Relaxed structures from a DFT study of interstitial Ni at the As core of the Frank partial of vacancy type in GaAs (F-43m)

They can include metastable forms and reference structures, such as a clean host or a free molecule. Learned potentials proposed many of the starting structures, and made any amorphous part.

The defect in the dipole's cell (As308Ga308Ni, charge -2), relaxed in r2SCAN:
617
Lattice="21.3215 -21.2769 -1.8854 20.0624 21.2769 1.9412 0 0 16.0337" pbc="T T T"
Ga 10.269 -3.671 -0.061
Ga 28.541 -7.573 0.049
Ga 14.823 -7.416 0.044
Ga 7.858 -6.665 0.039
As 21.716 -5.311 0.05
As 28.504 -5.169 0.046
As 14.854 -4.991 0.033
Ga 24.017 -4.544 0.049
Ga 17.193 -4.336 0.047
As 7.902 -4.204 0.024
Ga 3.353 -2.966 0.024
As 24.099 -2.107 0.037
Ga 29.533 -1.679 0.042
Ga 19.554 -1.168 0.048
Ga 26.359 -1.215 0.029
Ga 12.691 -0.829 0.039
As 3.497 -0.483 0.031
As 19.115 -18.336 0.093
Ga 21.508 -17.578 0.094
As 21.598 -15.115 0.084
Ga 23.964 -14.345 0.083
Ga 16.957 -14.106 0.08
As 23.992 -11.877 0.07
As 17.016 -11.644 0.069
Ga 26.321 -11.051 0.067
Ga 19.364 -10.953 0.069
Ga 12.432 -10.416 0.074
As 26.309 -8.583 0.057
As 19.393 -8.502 0.059
As 12.451 -7.966 0.079
Ga 21.718 -7.758 0.06
As 33.078 -7.404 0.073
Ga 35.28 -6.231 0.078
Ga 30.555 -3.855 0.057
As 35.284 -3.705 0.068
Ga 37.642 -2.834 0.065
As 17.242 -1.915 0.055
As 37.714 -0.34 0.053
As 12.711 1.458 0.816
Ga 29.744 -10.603 2.021
As 11.327 -4.51 2.048
As 4.492 -3.856 2.03
Ga 6.879 -3.208 2.039
As 20.685 -2.018 2.043
As 27.719 -1.933 2.045
Ga 22.99 -1.246 2.042
Ga 16.076 -1.073 2.037
As 7.142 -0.716 2.036
As 34.069 -0.283 2.047
Ga 4.803 0.301 2.015
Ga 31.874 1.005 2.033
As 22.977 1.181 2.031
As 16.233 1.326 2.023
Ga 25.283 1.959 2.029
Ga 18.502 2.103 2.027
As 4.984 2.795 2
As 32.156 3.486 2.023
Ga 7.41 3.553 2.02
Ga 34.543 4.037 2.026
As 25.285 4.365 2.018
As 18.485 4.532 2.007
As 11.314 4.706 2.006
Ga 27.633 4.926 2.018
Ga 13.734 5.261 2.008
Ga 20.78 5.303 2.01
As 7.447 6.113 1.978
As 34.658 6.521 2.014
As 27.719 7.357 2.005
As 14.009 7.686 1.993
As 20.832 7.741 1.998
Ga 30.098 7.858 2.008
Ga 23.144 8.474 2.001
Ga 16.259 8.573 1.994
As 9.64 9.932 1.951
As 30.124 10.311 1.998
As 23.178 10.916 1.988
As 16.296 11.033 1.977
Ga 11.681 11.378 1.976
Ga 25.517 11.59 1.99
Ga 18.596 11.862 1.98
As 25.555 14.034 1.977
As 18.634 14.326 1.967
Ga 20.971 15.101 1.972
As 21.044 17.563 1.961
As 22.691 -18.405 2.102
Ga 17.946 -17.486 2.096
As 25.158 -15.151 2.08
As 18.075 -15.01 2.085
Ga 20.44 -14.278 2.087
Ga 27.531 -14.323 2.065
As 20.498 -11.814 2.075
As 27.527 -11.802 2.062
As 13.554 -11.343 2.068
Ga 22.841 -11.05 2.074
Ga 15.911 -10.73 2.07
As 22.859 -8.588 2.065
As 15.935 -8.284 2.063
As 29.776 -8.127 2.054
Ga 25.173 -7.769 2.062
As 8.958 -7.586 2.051
Ga 18.281 -7.629 2.062
Ga 11.309 -6.987 2.054
Ga 31.893 -6.74 2.072
As 25.158 -5.313 2.055
As 18.301 -5.192 2.053
Ga 20.614 -4.455 2.052
Ga 27.412 -4.365 2.053
Ga 13.747 -4.187 2.055
As 31.888 -4.227 2.065
Ga 34.056 -2.907 2.064
As 13.724 -1.807 2.055
Ga 38.957 0.463 2.054
Ga 9.71 7.333 2.052
As 12.701 1.501 3.307
Ga 15.006 2.148 3.941
As 19.973 20.882 3.947
As 12.455 -7.954 4.036
Ga 3.351 -2.963 4.028
As 17.244 -1.908 4.025
Ga 29.53 -1.678 4.026
Ga 19.555 -1.165 4.034
As 3.498 -0.481 3.999
Ga 1.165 0.4 3.996
As 30.534 0.514 4.042
Ga 35.363 0.531 4.042
As 26.386 1.163 4.045
Ga 21.844 2.021 4.032
As 8.567 2.622 4.034
As 35.622 3.059 4.034
Ga 11.035 3.336 3.986
Ga 3.77 3.649 3.988
As 28.727 4.122 4.042
As 15.051 4.546 3.955
As 21.889 4.454 4.018
Ga 31.117 4.482 4.039
Ga 24.197 5.192 4.035
Ga 17.334 5.354 3.993
As 31.211 6.937 4.018
Ga 33.577 7.477 4.02
As 24.262 7.62 4.003
As 17.417 7.788 3.994
Ga 12.791 8.331 3.997
Ga 26.602 8.269 3.989
Ga 19.711 8.58 4.002
As 26.637 10.7 3.988
As 12.899 10.771 3.983
As 19.74 11.032 3.987
Ga 29.013 11.235 3.999
Ga 15.125 11.801 3.981
Ga 22.062 11.788 3.99
As 22.112 14.245 3.978
As 15.155 14.281 3.969
Ga 24.463 14.952 3.983
Ga 17.468 15.144 3.969
As 17.507 17.614 3.958
Ga 19.874 18.406 3.96
As 19.114 -18.337 4.103
Ga 21.505 -17.58 4.106
As 21.604 -15.117 4.092
Ga 23.973 -14.348 4.089
Ga 16.955 -14.111 4.085
As 23.996 -11.88 4.078
As 17.015 -11.648 4.074
Ga 26.326 -11.054 4.069
Ga 19.363 -10.954 4.077
Ga 12.44 -10.404 4.057
As 26.31 -8.586 4.068
As 19.393 -8.503 4.068
Ga 21.718 -7.758 4.066
Ga 28.543 -7.579 4.067
Ga 14.827 -7.407 4.078
As 33.069 -7.407 4.084
Ga 7.859 -6.656 4.057
Ga 35.274 -6.236 4.081
As 21.715 -5.311 4.058
As 28.505 -5.173 4.06
As 14.856 -4.981 4.08
Ga 24.017 -4.545 4.057
Ga 17.194 -4.328 4.054
As 7.905 -4.19 4.058
Ga 30.551 -3.852 4.066
As 35.281 -3.709 4.066
Ga 37.639 -2.837 4.072
As 24.096 -2.108 4.053
Ga 26.356 -1.217 4.052
Ga 12.702 -0.794 4.065
As 37.712 -0.341 4.057
Ga 8.248 0.128 4.127
As 19.546 1.266 4.057
As 10.902 6.829 4.092
Ga 10.272 -3.654 4.151
As 10.35 -1.236 4.779
Ga 28.604 1.832 4.799
Ga 9.569 7.594 5.912
As 4.472 -3.856 6.037
Ga 16.201 -1.026 6.04
Ga 4.675 0.346 6.021
Ga 31.932 0.885 6.043
As 22.929 1.172 6.039
As 16.037 1.375 6.048
Ga 25.207 1.92 6.037
Ga 18.365 2.119 6.037
As 4.961 2.829 5.995
As 32.153 3.422 6.031
Ga 7.392 3.636 6.002
Ga 34.529 4.028 6.037
As 25.322 4.348 6.024
As 18.461 4.545 6.013
Ga 13.863 5.098 5.999
Ga 27.655 5.062 6.023
Ga 20.766 5.293 6.016
As 7.403 6.199 5.964
As 34.655 6.512 6.028
As 27.706 7.457 6.013
As 14 7.556 5.968
As 20.846 7.735 5.999
Ga 30.103 7.877 6.016
Ga 16.243 8.521 6.003
Ga 23.155 8.477 6.005
As 9.541 10.072 5.961
As 30.134 10.327 6.006
As 23.183 10.918 5.994
As 16.284 10.991 5.983
Ga 11.681 11.377 5.977
Ga 25.526 11.576 5.998
Ga 18.585 11.846 5.988
As 25.561 14.028 5.99
As 18.627 14.312 5.975
Ga 20.966 15.096 5.978
As 21.042 17.559 5.965
As 22.694 -18.404 6.115
Ga 17.946 -17.485 6.105
As 25.153 -15.147 6.104
As 18.075 -15.008 6.093
Ga 20.44 -14.278 6.093
Ga 27.522 -14.317 6.091
As 20.498 -11.814 6.082
As 27.508 -11.799 6.09
As 13.545 -11.322 6.076
Ga 22.84 -11.049 6.08
Ga 15.911 -10.747 6.08
Ga 29.709 -10.591 6.093
As 22.857 -8.587 6.072
As 15.94 -8.307 6.071
As 29.772 -8.118 6.088
Ga 25.171 -7.768 6.07
As 8.977 -7.59 6.057
Ga 18.28 -7.629 6.071
Ga 11.361 -7.104 6.065
Ga 31.891 -6.732 6.084
As 25.158 -5.311 6.063
As 18.295 -5.192 6.062
As 11.412 -4.679 6.06
Ga 20.608 -4.459 6.061
Ga 27.409 -4.358 6.06
As 31.886 -4.219 6.075
Ga 13.75 -4.035 6.063
Ga 6.84 -3.172 6.051
Ga 34.071 -2.923 6.072
As 20.653 -2.023 6.052
As 27.736 -1.928 6.053
As 13.863 -1.599 6.063
Ga 22.964 -1.255 6.052
As 6.927 -0.647 6.06
As 34.129 -0.313 6.056
Ga 38.964 0.46 6.062
As 12.094 3.409 6.185
As 10.386 -1.202 7.304
Ga 28.603 1.836 7.273
Ga 8.336 0.221 7.928
As 10.687 6.908 7.923
As 14.854 -4.979 8.045
As 7.918 -4.185 8.034
Ga 10.28 -3.622 7.957
Ga 3.355 -2.956 8.041
Ga 26.356 -1.214 8.046
Ga 12.73 -0.633 8.027
As 3.5 -0.473 8.047
Ga 1.165 0.402 8.032
As 30.53 0.52 8.042
As 26.386 1.166 8.033
As 19.545 1.268 8.021
Ga 21.843 2.022 8.04
As 8.592 2.812 8.005
As 35.623 3.057 8.042
Ga 3.773 3.653 8
As 28.726 4.13 8.011
Ga 10.778 4.346 7.994
As 15.105 4.526 8.036
As 21.888 4.456 8.023
Ga 31.118 4.483 8.019
Ga 24.196 5.193 8.009
Ga 17.37 5.352 8.042
As 31.211 6.938 8.019
Ga 33.574 7.492 8.026
As 24.262 7.622 8.014
As 17.451 7.786 7.994
Ga 12.825 8.21 7.967
Ga 26.602 8.268 8.034
Ga 19.736 8.585 7.999
As 12.875 10.687 7.968
As 26.637 10.699 8.013
As 19.748 11.034 7.991
Ga 29.01 11.235 8.009
Ga 15.106 11.766 7.977
Ga 22.069 11.792 7.996
As 22.111 14.247 7.985
As 15.144 14.259 7.97
Ga 24.46 14.953 7.987
Ga 17.461 15.134 7.975
As 17.505 17.609 7.964
Ga 19.877 18.406 7.968
As 19.995 20.884 7.956
As 19.115 -18.337 8.112
Ga 21.507 -17.577 8.117
As 21.597 -15.115 8.102
Ga 23.962 -14.343 8.103
Ga 16.959 -14.107 8.097
As 23.983 -11.877 8.092
As 17.019 -11.646 8.087
Ga 19.367 -10.952 8.086
Ga 26.307 -11.048 8.09
Ga 12.434 -10.412 8.09
As 26.301 -8.58 8.081
As 19.394 -8.501 8.076
As 12.453 -7.96 8.095
Ga 21.72 -7.758 8.077
Ga 28.524 -7.554 8.08
Ga 14.824 -7.406 8.06
As 33.077 -7.423 8.079
Ga 7.867 -6.65 8.053
Ga 35.279 -6.243 8.087
As 21.716 -5.31 8.067
As 28.494 -5.154 8.073
Ga 24.017 -4.544 8.067
Ga 17.192 -4.321 8.064
Ga 30.548 -3.848 8.078
As 35.282 -3.714 8.08
Ga 37.64 -2.84 8.08
As 24.096 -2.107 8.055
As 17.234 -1.899 8.073
Ga 29.528 -1.673 8.063
Ga 19.547 -1.163 8.065
As 37.712 -0.343 8.069
Ga 35.364 0.53 8.067
Ga 14.959 2.124 8.153
As 12.615 1.685 8.761
As 4.505 -3.841 10.043
Ga 6.894 -3.177 10.032
As 13.711 -1.759 10.03
As 7.174 -0.67 10.005
Ga 4.816 0.314 10.025
As 22.973 1.184 10.048
Ga 25.28 1.961 10.046
As 4.968 2.811 10.015
As 32.156 3.486 10.039
Ga 7.375 3.593 9.999
Ga 34.543 4.037 10.043
As 25.28 4.367 10.034
As 18.505 4.534 10.042
Ga 27.629 4.927 10.034
Ga 13.959 5.242 10.049
Ga 20.795 5.306 10.034
As 7.38 6.16 10.007
As 34.66 6.52 10.031
As 27.719 7.359 10.023
Ga 9.549 7.489 9.977
As 14.085 7.658 9.964
As 20.845 7.745 10.013
Ga 30.099 7.858 10.025
Ga 23.154 8.479 10.016
Ga 16.32 8.586 9.987
As 9.572 9.996 9.978
As 30.127 10.312 10.014
As 23.187 10.923 10.003
As 16.306 11.035 9.984
Ga 11.692 11.356 9.967
Ga 25.525 11.599 10.006
Ga 18.607 11.869 9.992
As 25.564 14.046 9.993
As 18.638 14.328 9.982
Ga 20.975 15.106 9.987
As 21.047 17.567 9.977
As 22.699 -18.404 10.124
Ga 17.946 -17.488 10.115
As 25.145 -15.152 10.111
As 18.076 -15.012 10.103
Ga 20.441 -14.279 10.108
Ga 27.505 -14.313 10.116
As 20.497 -11.814 10.095
As 27.505 -11.797 10.096
As 13.555 -11.343 10.083
Ga 22.839 -11.049 10.098
Ga 15.911 -10.728 10.086
Ga 29.706 -10.587 10.073
As 22.856 -8.588 10.085
As 15.935 -8.282 10.076
As 29.77 -8.117 10.079
Ga 25.168 -7.767 10.086
As 8.962 -7.584 10.062
Ga 18.28 -7.625 10.078
Ga 11.312 -6.977 10.067
Ga 31.897 -6.744 10.08
As 25.155 -5.311 10.075
As 18.299 -5.186 10.068
As 11.33 -4.498 10.059
Ga 20.612 -4.452 10.069
Ga 27.405 -4.356 10.079
As 31.889 -4.232 10.077
Ga 13.743 -4.145 10.052
Ga 34.058 -2.91 10.076
As 20.68 -2.014 10.06
As 27.716 -1.925 10.068
Ga 22.986 -1.244 10.06
Ga 16.07 -1.06 10.066
As 34.069 -0.285 10.062
Ga 38.956 0.463 10.07
Ga 31.874 1.005 10.05
As 16.236 1.336 10.063
Ga 18.504 2.105 10.051
As 11.569 4.697 10.309
As 12.757 1.438 11.276
As 10.913 6.787 11.876
As 12.455 -7.955 12.047
Ga 3.357 -2.959 12.04
As 17.239 -1.906 12.049
Ga 29.533 -1.68 12.04
As 3.502 -0.476 12.008
Ga 1.168 0.402 12.009
Ga 15.002 2.161 11.986
As 8.545 2.574 11.999
Ga 11.021 3.021 11.972
Ga 3.78 3.647 12.022
As 21.892 4.456 12.046
Ga 17.371 5.36 12.039
As 31.211 6.937 12.035
Ga 33.578 7.477 12.036
As 24.261 7.623 12.024
As 17.435 7.797 12.01
Ga 12.884 8.29 11.953
Ga 26.602 8.271 12.007
Ga 19.726 8.588 12.015
As 12.899 10.738 11.97
As 26.639 10.703 12.004
As 19.749 11.04 12.001
Ga 29.015 11.238 12.014
Ga 15.132 11.79 11.989
Ga 22.071 11.796 12.003
As 15.154 14.272 11.978
As 22.121 14.254 11.992
Ga 24.473 14.964 11.998
Ga 17.469 15.142 11.984
As 17.506 17.612 11.972
Ga 19.874 18.406 11.976
As 19.972 20.883 11.964
As 19.117 -18.337 12.122
Ga 21.509 -17.581 12.127
As 21.603 -15.118 12.115
Ga 23.971 -14.349 12.122
Ga 16.954 -14.111 12.102
As 23.995 -11.88 12.104
As 17.013 -11.648 12.091
Ga 26.323 -11.052 12.11
Ga 19.361 -10.953 12.095
Ga 12.44 -10.405 12.071
As 26.309 -8.584 12.091
As 19.391 -8.502 12.083
Ga 21.715 -7.757 12.085
Ga 28.541 -7.576 12.094
Ga 14.824 -7.399 12.085
As 33.077 -7.41 12.085
Ga 7.858 -6.66 12.065
Ga 35.282 -6.232 12.092
As 21.713 -5.31 12.075
As 28.504 -5.171 12.081
As 14.851 -4.97 12.076
Ga 24.013 -4.542 12.077
Ga 17.193 -4.327 12.073
As 7.902 -4.195 12.055
Ga 30.554 -3.855 12.082
As 35.284 -3.707 12.079
Ga 37.642 -2.834 12.087
As 24.094 -2.106 12.069
Ga 19.552 -1.164 12.055
Ga 26.353 -1.213 12.072
Ga 12.699 -0.824 12.08
As 37.713 -0.339 12.074
Ga 8.232 0.084 12.135
As 30.534 0.513 12.059
Ga 35.362 0.53 12.059
As 26.385 1.166 12.062
As 19.547 1.267 12.08
Ga 21.845 2.023 12.054
As 35.621 3.058 12.052
As 28.727 4.122 12.058
Ga 31.117 4.482 12.055
As 15.091 4.557 12.069
Ga 24.199 5.194 12.057
Ga 10.27 -3.669 12.164
As 10.347 -1.254 12.801
Ga 28.605 1.832 12.816
Ni 11.205 5.904 13.943
As 9.58 10.026 13.942
As 6.893 -0.717 14.044
Ga 4.669 0.337 14.037
As 5.008 2.819 14.017
As 32.152 3.421 14.048
Ga 7.479 3.595 14.024
As 25.325 4.349 14.044
Ga 27.658 5.062 14.04
Ga 13.819 5.232 14.048
Ga 20.771 5.295 14.048
As 7.407 6.175 13.999
As 34.655 6.512 14.044
As 27.706 7.457 14.03
Ga 9.531 7.568 14.02
As 14.021 7.67 14.007
As 20.836 7.737 14.025
Ga 30.103 7.878 14.033
Ga 23.148 8.477 14.025
Ga 16.275 8.573 14.011
As 30.133 10.328 14.022
As 23.18 10.918 14.012
As 16.303 11.033 14
Ga 11.717 11.373 13.98
Ga 25.524 11.574 14.014
Ga 18.602 11.868 14.001
As 25.559 14.025 14.005
As 18.638 14.33 13.991
Ga 20.974 15.105 13.993
As 21.048 17.566 13.981
As 22.708 -18.405 14.131
Ga 17.944 -17.486 14.122
As 25.168 -15.155 14.128
As 18.072 -15.008 14.11
Ga 20.437 -14.278 14.112
Ga 27.546 -14.334 14.139
As 20.496 -11.813 14.1
As 27.534 -11.814 14.108
As 13.543 -11.322 14.091
Ga 22.837 -11.047 14.101
Ga 15.908 -10.744 14.094
Ga 29.765 -10.646 14.122
As 22.856 -8.586 14.09
As 15.936 -8.304 14.081
As 29.789 -8.158 14.088
Ga 25.169 -7.764 14.09
As 8.971 -7.593 14.072
Ga 18.278 -7.633 14.087
Ga 11.359 -7.121 14.079
Ga 31.898 -6.75 14.096
As 25.158 -5.309 14.08
As 18.295 -5.197 14.077
As 11.412 -4.7 14.07
Ga 20.607 -4.46 14.078
Ga 27.41 -4.356 14.079
As 31.89 -4.232 14.086
Ga 13.752 -4.066 14.075
As 4.456 -3.878 14.051
Ga 6.823 -3.224 14.054
Ga 34.073 -2.928 14.087
As 20.655 -2.025 14.069
As 27.738 -1.927 14.069
As 13.863 -1.631 14.077
Ga 22.965 -1.256 14.069
Ga 16.199 -1.036 14.071
As 34.129 -0.316 14.072
Ga 38.966 0.461 14.079
Ga 31.933 0.884 14.06
As 22.932 1.171 14.057
As 16.034 1.368 14.076
Ga 25.21 1.922 14.056
Ga 18.368 2.119 14.061
As 11.863 3.731 14.087
Ga 34.527 4.028 14.054
As 18.466 4.545 14.06
As 10.342 -1.256 15.326
Ga 28.605 1.834 15.289
Ga 8.223 0.077 15.96
Ga 1.167 0.402 16.05
As 26.389 1.165 16.05
As 19.55 1.262 16.039
As 8.537 2.561 16.048
Ga 3.798 3.644 16.02
As 28.728 4.129 16.028
As 21.894 4.453 16.046
Ga 31.119 4.483 16.036
Ga 24.2 5.193 16.029
As 31.211 6.939 16.036
As 10.874 7.034 15.965
Ga 33.573 7.492 16.042
As 24.257 7.621 16.032
As 17.415 7.794 16.026
Ga 12.86 8.404 16.012
Ga 19.71 8.579 16.025
As 26.633 10.696 16.03
As 12.919 10.826 16.003
As 19.738 11.03 16.01
Ga 29.006 11.233 16.025
Ga 15.148 11.835 16.002
Ga 22.059 11.783 16.014
As 22.102 14.237 16.002
As 15.163 14.308 15.99
Ga 24.449 14.936 16.003
Ga 17.479 15.159 15.994
As 17.515 17.626 15.981
Ga 19.886 18.414 15.985
As 20 20.889 15.972
As 30.531 0.516 16.058
Ga 35.363 0.529 16.084
Ga 21.847 2.02 16.058
As 35.621 3.056 16.058
As 15.013 4.574 16.073
Ga 17.314 5.359 16.06
Ga 26.598 8.266 16.051
Ga 14.983 2.177 16.158
Ga 10.982 3.15 16.241
